Computed values

[r2SCAN shifted to the HSE06 gap] monoclinic ZnTi(BO3)2 [No. 14]: refractive index extrapolated to infinite wavelength = 1.99, electronic part of the relative permittivity (εel) = 3.97, refractive index n (λ = 589 nm) = 2.05, static electronic birefringence = 0.071, Δn(589 nm) = 0.087, Abbe number = 25
[r2SCAN shifted to the HSE06 gap with spin–orbit coupling] monoclinic HgI3 [No. 5]: refractive index extrapolated to infinite wavelength = 2.52, electronic part of the relative permittivity (εel) = 6.36, refractive index n (λ = 589 nm) = 3.02, static electronic birefringence = 0.825, Δn(589 nm) = 1.470, direct optical absorption onset E_onset at 1 μm⁻¹ = 2.25 eV
[r2SCAN shifted to the HSE06 gap with spin–orbit coupling] C4H4O4Pb [P21/c]: refractive index extrapolated to infinite wavelength = 1.82, electronic part of the relative permittivity (εel) = 3.31, refractive index n (λ = 589 nm) = 1.86, static electronic birefringence = 0.071, Δn(589 nm) = 0.077, Abbe number = 30
[r2SCAN shifted to the HSE06 gap] triclinic Rb4CdSi2O7 [No. 2]: refractive index extrapolated to infinite wavelength = 1.60, electronic part of the relative permittivity (εel) = 2.57, refractive index n (λ = 589 nm) = 1.62, static electronic birefringence = 0.050, Δn(589 nm) = 0.055, Abbe number = 46
[r2SCAN+rVV10 shifted to the HSE06 gap] triclinic Cs2Cu2Sb2Se5 [No. 2]: refractive index extrapolated to infinite wavelength = 2.65, electronic part of the relative permittivity (εel) = 7.00, refractive index n (λ = 589 nm) = 3.16, static electronic birefringence = 0.362, Δn(589 nm) = 0.902, direct optical absorption onset E_onset at 1 μm⁻¹ = 1.98 eV
[r2SCAN shifted to the HSE06 gap] trigonal LiGaSiF6 [No. 149]: refractive index extrapolated to infinite wavelength = 1.50, electronic part of the relative permittivity (εel) = 2.25, refractive index n (λ = 589 nm) = 1.52, static electronic birefringence = 0.003, Δn(589 nm) = 0.007, Abbe number = 37
[r2SCAN+U+rVV10 shifted to the HSE06 gap] monoclinic MnAl2I6Cl2 [No. 12]: refractive index extrapolated to infinite wavelength = 1.94, electronic part of the relative permittivity (εel) = 3.78, refractive index n (λ = 589 nm) = 2.00, static electronic birefringence = 0.106, Δn(589 nm) = 0.120, Abbe number = 24
[r2SCAN+rVV10 shifted to the HSE06 gap] InSb3F18 [P-3c1]: refractive index extrapolated to infinite wavelength = 1.49, electronic part of the relative permittivity (εel) = 2.22, refractive index n (λ = 589 nm) = 1.50, static electronic birefringence = 0.004, Δn(589 nm) = 0.004, Abbe number = 72
[r2SCAN+rVV10 shifted to the HSE06 gap] orthorhombic CaBi2O(BO3)2 [No. 62]: refractive index extrapolated to infinite wavelength = 2.07, electronic part of the relative permittivity (εel) = 4.27, refractive index n (λ = 589 nm) = 2.12, static electronic birefringence = 0.111, Δn(589 nm) = 0.125, Abbe number = 26
[r2SCAN shifted to the HSE06 gap] orthorhombic Sm(OH)2Cl [No. 62]: refractive index extrapolated to infinite wavelength = 1.81, electronic part of the relative permittivity (εel) = 3.26, refractive index n (λ = 589 nm) = 1.83, static electronic birefringence = 0.035, Δn(589 nm) = 0.038, Abbe number = 52
[r2SCAN+rVV10 shifted to the HSE06 gap] Tl2AcSbTe4 [P2/m]: refractive index extrapolated to infinite wavelength = 3.83, electronic part of the relative permittivity (εel) = 14.6, refractive index n (λ = 589 nm) = 5.71, static electronic birefringence = 0.098, Δn(589 nm) = 0.257, direct optical absorption onset E_onset at 1 μm⁻¹ = 1.35 eV
[r2SCAN+U shifted to the HSE06 gap] Mg3MnO4 [Pmmm]: refractive index extrapolated to infinite wavelength = 1.80, electronic part of the relative permittivity (εel) = 3.22, refractive index n (λ = 589 nm) = 1.82, static electronic birefringence = 0.021, Δn(589 nm) = 0.023, Abbe number = 46
[r2SCAN+rVV10 shifted to the HSE06 gap] orthorhombic TlBa2DyS5 [No. 36]: refractive index extrapolated to infinite wavelength = 2.48, electronic part of the relative permittivity (εel) = 6.14, refractive index n (λ = 589 nm) = 2.72, static electronic birefringence = 0.123, Δn(589 nm) = 0.274, direct optical absorption onset E_onset at 1 μm⁻¹ = 1.73 eV
[r2SCAN+rVV10 shifted to the HSE06 gap] Dy2GeAt2 [R-3m]: refractive index extrapolated to infinite wavelength = 3.41, electronic part of the relative permittivity (εel) = 11.6, refractive index n (λ = 589 nm) = 2.74, static electronic birefringence = 0.732, Δn(589 nm) = 0.841, direct optical absorption onset E_onset at 1 μm⁻¹ = 0.94 eV
[r2SCAN+rVV10 shifted to the HSE06 gap] trigonal RbCaInBr6 [No. 163]: refractive index extrapolated to infinite wavelength = 1.76, electronic part of the relative permittivity (εel) = 3.10, refractive index n (λ = 589 nm) = 1.80, static electronic birefringence = 0.015, Δn(589 nm) = 0.019, Abbe number = 26
[r2SCAN+U shifted to the HSE06 gap] tetragonal FeIn(AsO4)2 [No. 119]: refractive index extrapolated to infinite wavelength = 1.98, electronic part of the relative permittivity (εel) = 3.90, refractive index n (λ = 589 nm) = 2.03, static electronic birefringence = 0.126, Δn(589 nm) = 0.133, Abbe number = 21